{"compound": "CaHfO2F2", "space_group": "R3m", "system": "-2.4% uniaxial strain along [11-20]", "method": "HSE06@PBE", "calculated energy band gap [eV]": 7.5}